When neutral Cuᵢ in Se [P3₁21] (vs. pure elements, 27 atoms/cell) is calculated with SevenNet-l3i5+D3(BJ) (machine-learned potential), the energy of formation is 0.41 eV. When a neutral H interstitial in bcc Fe [Im-3m] (32-atom cell, from the pure elements) is calculated with DFT-r2SCAN, the energy of formation is 0.08 eV. When neutral Co(Si) (next to 2 Co, 2 Ni and 6 Si) in CoNi₃Si₈ [Pmmm] (vs. pure elements, 24 atoms/cell) is calculated with SCAN (remark: doubtful: it includes the strain energy of another functional's geometry), the energy of formation is 0.76 eV. We ran MACE-MPA-0 (machine-learned potential) on a neutral Ag-on-Sn antisite in AgLi5AlSn [R3m] (32-atom cell, from the pure elements) and found that its energy of formation is 0.68 eV. When neutral Va(Ti) (site 4 of 4) in ordered TiSi₀.₅Ge₀.₅ [P2₁/m] (vs. pure elements, 32 atoms/cell) is calculated with PET-OMAD-S (machine-learned potential), the energy of formation is 2.64 eV. We ran rev-vdW-DF2 on neutral Mo(Ti) in TiMoTe₄ [P6̄m2] (in-plane strain: +1.5% biaxial, plane: (0001), cell size: 24 atoms, μ_i = μ_i(pure element)) and found that its energy of formation is 1.62 eV. We ran r2SCAN+D3(BJ) on a neutral Ga vacancy (site 4 of 4) in Ga4Se3S [P3m1] (32-atom cell, from the pure elements) and found that its energy of formation is 2.88 eV. We ran DFT-PBE on a neutral Li interstitial in cubic BaZrO3 [Pm-3m] (40-atom cell, from the pure elements) (remark: doubtful) and found that its energy of formation is 1.59 eV. We ran DFT-r2SCAN on neutral Va(As) (site 1 of 2) in TiP-type ZrAs [P6₃/mmc] (zirconium-rich, 32 atoms/cell) (remark: doubtful: it includes the strain energy of another functional's geometry) and found that its energy of formation is 1.36 eV. We ran DFT-PBEsol on neutral Va(Pb) in orthorhombic perovskite BaPbO₃ (vs. pure elements, 30 atoms/cell) and found that its energy of formation is 8.12 eV. We ran DFT-PBEsol on neutral Si(Co) in B20 CoSi (silicon-rich, 32 atoms/cell) and found that its energy of formation is 2.20 eV. We ran MS2 on a neutral Ge vacancy (next to 1 Ge and 3 Si) in SiGe [P3m1] (32-atom cell, Ge-rich) (remark: doubtful: it includes the strain energy of another functional's geometry) and found that its energy of formation is 3.55 eV.